DFT results

| Crystal | Space group | Functional | Result |
|---|---|---|---|
| Al3CoLa3Sn2 | P-62m | DFT (r2SCAN) | La 5d orbital occupancy per atom 2.3; occupied La 5d band centre relative to E_F -2.08 eV; La 4f orbital occupancy per atom 0.2; occupied La 4f band centre relative to E_F -1.46 eV; Co 3d orbital occupancy per atom 7.8; occupied Co 3d band centre relative to E_F -1.79 eV |
| C2H6N4O | P2_1/c | r2SCAN+rVV10 | N 2p orbital occupancy per atom 4.0; centroid of the occupied N 2p PDOS (E_VBM = 0) -4.85 eV |
| PdRu5V4 | P4/mmm | DFT (r2SCAN) | V 3d orbital occupancy per atom 3.8; occupied V 3d band centre relative to E_F -2.91 eV; Ru 4d orbital occupancy per atom 7.3; occupied Ru 4d band centre relative to E_F -3.40 eV; Pd 4d orbital occupancy per atom 9.3; occupied Pd 4d band centre relative to E_F -2.80 eV |
| F6HgLiNa2 | P1 | DFT (r2SCAN) | Hg 5d orbital occupancy per atom 9.5; centroid of the occupied Hg 5d PDOS (E_VBM = 0) -5.12 eV; F 2p orbital occupancy per atom 5.7; centroid of the occupied F 2p PDOS (E_VBM = 0) -2.19 eV |
| AgCs3F8Rb4 | C2/m | DFT (r2SCAN) | Cs 5p orbital occupancy per atom 5.9; centroid of the occupied Cs 5p PDOS (E_VBM = 0) -6.63 eV; Rb 4p orbital occupancy per atom 6.0; centroid of the occupied Rb 4p PDOS (E_VBM = 0) -9.03 eV; Ag 4d orbital occupancy per atom 10; centroid of the occupied Ag 4d PDOS (E_VBM = 0) -1.15 eV |
| Bi2FeO6 | P42/mnm | r2SCAN+U | Bi 6s orbital occupancy per atom 1.2; occupied Bi 6s band centre relative to E_F -9.94 eV; Bi 6p orbital occupancy per atom 1.1; occupied Bi 6p band centre relative to E_F -5.40 eV; Fe 3d orbital occupancy per atom 5.6; occupied Fe 3d band centre relative to E_F -6.76 eV |
| Be2N3P | Cmc2_1 | DFT (r2SCAN) | P 3p orbital occupancy per atom 1.3; centroid of the occupied P 3p PDOS (E_VBM = 0) -5.61 eV; N 2p orbital occupancy per atom 4.3; centroid of the occupied N 2p PDOS (E_VBM = 0) -3.20 eV |
| Cr3S2Te2 | C2/m | DFT (r2SCAN) | S 3p orbital occupancy per atom 4.7; occupied S 3p band centre relative to E_F -4.18 eV |
| Mn2Pd8Ta | C2/m | DFT (r2SCAN) | Ta 5d orbital occupancy per atom 3.6; occupied Ta 5d band centre relative to E_F -3.36 eV; Mn 3d orbital occupancy per atom 5.4; occupied Mn 3d band centre relative to E_F -3.28 eV; Pd 4d orbital occupancy per atom 9.3; occupied Pd 4d band centre relative to E_F -3.11 eV |
| PtSn3Y3 | C2/m | DFT (r2SCAN) | Y 4d orbital occupancy per atom 2.1; occupied Y 4d band centre relative to E_F -2.05 eV; Pt 5d orbital occupancy per atom 9.0; occupied Pt 5d band centre relative to E_F -3.59 eV; Sn 5s orbital occupancy per atom 1.3; occupied Sn 5s band centre relative to E_F -7.79 eV |
| AlAuSn | C2/m | DFT (r2SCAN) | Sn 5p orbital occupancy per atom 2.5; occupied Sn 5p band centre relative to E_F -3.28 eV |
| C16H8F4I2N4 | P-1 | r2SCAN+rVV10 | I 5p orbital occupancy per atom 4.8; centroid of the occupied I 5p PDOS (E_VBM = 0) -1.68 eV; F 2p orbital occupancy per atom 5.2; centroid of the occupied F 2p PDOS (E_VBM = 0) -6.42 eV |
| MnV15 | Cmmm | DFT (r2SCAN) | V 3d orbital occupancy per atom 4.0; occupied V 3d band centre relative to E_F -1.39 eV; Mn 3d orbital occupancy per atom 5.9; occupied Mn 3d band centre relative to E_F -1.96 eV |
| CoGeHf2 | Amm2 | DFT (r2SCAN) | Hf 5d orbital occupancy per atom 3.1; occupied Hf 5d band centre relative to E_F -2.41 eV; Co 3d orbital occupancy per atom 7.8; occupied Co 3d band centre relative to E_F -2.34 eV; Ge 4s orbital occupancy per atom 1.3; occupied Ge 4s band centre relative to E_F -9.59 eV |
| C5H8N2S | Cmcm | r2SCAN+rVV10 | S 3p orbital occupancy per atom 4.5; centroid of the occupied S 3p PDOS (E_VBM = 0) -1.90 eV |
| Al4GaIr | I4_1/amd | DFT (r2SCAN) | Ir 5d orbital occupancy per atom 8.3; occupied Ir 5d band centre relative to E_F -3.30 eV; Ga 4s orbital occupancy per atom 1.0; occupied Ga 4s band centre relative to E_F -6.89 eV; Ga 4p orbital occupancy per atom 2.6; occupied Ga 4p band centre relative to E_F -3.38 eV |
| Ni4VZn | C2/m | DFT (r2SCAN) | V 3d orbital occupancy per atom 4.0; occupied V 3d band centre relative to E_F -2.26 eV; Ni 3d orbital occupancy per atom 8.9; occupied Ni 3d band centre relative to E_F -1.95 eV; Zn 3d orbital occupancy per atom 10; occupied Zn 3d band centre relative to E_F -7.41 eV |
| C7H9LiO9S | P-1 | r2SCAN+rVV10 | H 1s orbital occupancy per atom 0.4; centroid of the occupied H 1s PDOS (E_VBM = 0) -7.77 eV; C 2p orbital occupancy per atom 2.4; centroid of the occupied C 2p PDOS (E_VBM = 0) -5.51 eV; O 2p orbital occupancy per atom 4.8; centroid of the occupied O 2p PDOS (E_VBM = 0) -4.98 eV |
| EuO6PtSr2 | P2_1/c | DFT (r2SCAN) | Eu 5d orbital occupancy per atom 1.4; occupied Eu 5d band centre relative to E_F -3.12 eV; Eu 4f orbital occupancy per atom 6.2; occupied Eu 4f band centre relative to E_F -1.12 eV; Pt 5d orbital occupancy per atom 7.3; occupied Pt 5d band centre relative to E_F -4.42 eV |
| IrSc3Te2Zr3 | P-62m | DFT (r2SCAN) | Te 5s orbital occupancy per atom 1.7; occupied Te 5s band centre relative to E_F -12.77 eV; Te 5p orbital occupancy per atom 4.4; occupied Te 5p band centre relative to E_F -4.64 eV |
| Na3Co2SbO6 | C2/m | r2SCAN+U | Co 3d orbital occupancy per atom 7.2; centroid of the occupied Co 3d PDOS (E_VBM = 0) -2.61 eV; Sb 5s orbital occupancy per atom 0.7; centroid of the occupied Sb 5s PDOS (E_VBM = 0) -8.35 eV; Sb 5p orbital occupancy per atom 1.1; centroid of the occupied Sb 5p PDOS (E_VBM = 0) -5.21 eV |
| Cl6Rb3Sc | Fm-3m | r2SCAN+rVV10 | Rb 4p orbital occupancy per atom 6.0; centroid of the occupied Rb 4p PDOS (E_VBM = 0) -8.81 eV; Sc 3d orbital occupancy per atom 1.5; Cl 3p orbital occupancy per atom 5.6; centroid of the occupied Cl 3p PDOS (E_VBM = 0) -1.04 eV |
| Pd6Ga2As | P-62m | DFT (r2SCAN) | Pd 4d orbital occupancy per atom 9.3; occupied Pd 4d band centre relative to E_F -2.93 eV; Ga 4s orbital occupancy per atom 1.2; occupied Ga 4s band centre relative to E_F -6.90 eV; Ga 4p orbital occupancy per atom 2.1; occupied Ga 4p band centre relative to E_F -3.45 eV |
| Ag5Ba2In5 | Pmmm | DFT (r2SCAN) | In 5p orbital occupancy per atom 2.5; occupied In 5p band centre relative to E_F -2.76 eV |
| P2PtS6 | R3 | r2SCAN+rVV10 | Pt 5d orbital occupancy per atom 8.3; centroid of the occupied Pt 5d PDOS (E_VBM = 0) -3.84 eV; P 3p orbital occupancy per atom 2.9; S 3p orbital occupancy per atom 4.4; centroid of the occupied S 3p PDOS (E_VBM = 0) -2.76 eV |
| As4HfNi3PdTiZr | Pm | DFT (r2SCAN) | Hf 5d orbital occupancy per atom 3.2; occupied Hf 5d band centre relative to E_F -3.28 eV; Zr 4d orbital occupancy per atom 3.1; occupied Zr 4d band centre relative to E_F -3.02 eV; Ti 3d orbital occupancy per atom 3.0; occupied Ti 3d band centre relative to E_F -2.36 eV |
| Be2Cs2K4O5 | C2/m | DFT (r2SCAN) | Cs 5p orbital occupancy per atom 5.9; centroid of the occupied Cs 5p PDOS (E_VBM = 0) -8.33 eV; K 3p orbital occupancy per atom 6.0; centroid of the occupied K 3p PDOS (E_VBM = 0) -13.05 eV; O 2p orbital occupancy per atom 5.2; centroid of the occupied O 2p PDOS (E_VBM = 0) -1.14 eV |
| BaH6RbRh | F-43m | DFT (r2SCAN) | Rb 4p orbital occupancy per atom 6.0; centroid of the occupied Rb 4p PDOS (E_VBM = 0) -9.28 eV; Ba 5p orbital occupancy per atom 6.0; centroid of the occupied Ba 5p PDOS (E_VBM = 0) -11.62 eV; Rh 4d orbital occupancy per atom 8.3; centroid of the occupied Rh 4d PDOS (E_VBM = 0) -0.91 eV |
| GaSrZn | Imm2 | DFT (r2SCAN) | Zn 3d orbital occupancy per atom 10; occupied Zn 3d band centre relative to E_F -7.38 eV; Ga 4s orbital occupancy per atom 1.5; occupied Ga 4s band centre relative to E_F -6.09 eV; Ga 4p orbital occupancy per atom 3.2; occupied Ga 4p band centre relative to E_F -1.89 eV |
| GeLaNi2 | P6_3/mmc | DFT (r2SCAN) | Ge 4s orbital occupancy per atom 1.4; occupied Ge 4s band centre relative to E_F -9.50 eV; Ge 4p orbital occupancy per atom 3.2; occupied Ge 4p band centre relative to E_F -3.45 eV |
| C8H9NO3 | P2_1 | r2SCAN+rVV10 | C 2p orbital occupancy per atom 2.6; centroid of the occupied C 2p PDOS (E_VBM = 0) -5.16 eV; H 1s orbital occupancy per atom 0.6; centroid of the occupied H 1s PDOS (E_VBM = 0) -5.90 eV; O 2p orbital occupancy per atom 4.7; centroid of the occupied O 2p PDOS (E_VBM = 0) -3.92 eV |
| Al6Ga8Zn | P-3 | DFT (r2SCAN) | Zn 3d orbital occupancy per atom 9.9; occupied Zn 3d band centre relative to E_F -7.86 eV; Ga 4s orbital occupancy per atom 1.1; occupied Ga 4s band centre relative to E_F -6.04 eV; Ga 4p orbital occupancy per atom 2.1; occupied Ga 4p band centre relative to E_F -3.93 eV |